DFT results

When Al_Zn in orthorhombic La₃ZnO₆ (Cmc2₁) (substituted fraction x = 1/4) is calculated with r2SCAN+SOC, the ΔE_sub is -6.10 eV.
When Hf_Zr in tetragonal Zr₂Pd₉Al (P4/mmm) (substituted fraction x = 1/4) is calculated with HSE, the ΔE_sub is -0.15 eV.
We ran r²SCAN on Sn_Ga (site 5 of 7) in monoclinic ordered Ga₀.₈₇₅Al₀.₁₂₅Sb (Cm) (substituted fraction x = 1/21) (remark: doubtful) and found that its ΔE_sub is 1.06 eV.
When P_N (site 3 of 3) in trigonal Sc₃In₂AlN₆ (P-3m1) (substituted fraction x = 1/18) is calculated with r²SCAN, the ΔE_sub is 2.49 eV.
We ran r²SCAN on Mn substituting for Cu in Ti3CuAl2 (P2/m) (1 in 4) and found that its ΔE_sub is 0.49 eV.
When Hg substituting for Ga (site 2 of 2) in In2Ga3AlAs6 (P-4m2) (1 in 6) is calculated with r2SCAN+D3(BJ) (remark: doubtful: it includes the strain energy of another functional's geometry), the ΔE_sub is 1.67 eV.
We ran DFT-LDA on Zn_Au (site 2 of 4) in trigonal Au₄AgCu₂Sn₅ (P3m1) (substituted fraction x = 1/12) (remark: doubtful: it includes the strain energy of another functional's geometry) and found that its ΔE_sub is 0.37 eV.
We ran MACE-MPA-0 (machine-learned potential) on V substituting for Nb in a sheet of NbS2 (1 in 12) and found that its ΔE_sub is 0.57 eV.
We ran GGA-PBEsol on Sn_Hf in orthorhombic hafnia (HfO₂) (Pca2₁) (substituted fraction x = 1/8) and found that its ΔE_sub is 5.85 eV.
When Fe_Mn in tetragonal La₂MnPt₄Si₃ (P-4m2) (substituted fraction x = 1/4) is calculated with BEEF-vdW (remark: not the ground state; doubtful: it includes the strain energy of another functional's geometry), the ΔE_sub is 0.17 eV.
We ran GGA-PBEsol on Ni_Fe in hexagonal Sr₂FeGa₃ (P6₃/mmc) (substituted fraction x = 1/6) (remark: not the ground state) and found that its ΔE_sub is -0.96 eV.
When Ca_Mg (13-fold site) in hexagonal Mg₂Ga (P-62m) (substituted fraction x = 1/18) is calculated with DFT-LDA (remark: doubtful: it includes the strain energy of another functional's geometry), the ΔE_sub is -0.87 eV.
When Zr_Hf in tetragonal Hf₂Co₆B (P4/mmm) (substituted fraction x = 1/8) is calculated with r2SCAN+rVV10, the ΔE_sub is 0.21 eV.
We ran r²SCAN on Te_I in trigonal CaMn₂I₆ (P-31m) (substituted fraction x = 1/18) (remark: doubtful: it includes the strain energy of another functional's geometry) and found that its ΔE_sub is 1.84 eV.
We ran r²SCAN on Te substituting for P (site 2 of 2) in HgP2 (Cm) (1 in 24) (remark: doubtful: it includes the strain energy of another functional's geometry) and found that its ΔE_sub is 1.33 eV.
When Te_P (4-fold site) in triclinic magnesium tetraphosphide (MgP₄) (P-1) (substituted fraction x = 1/24) is calculated with MACE-MPA-0 (machine-learned potential), the ΔE_sub is 0.81 eV.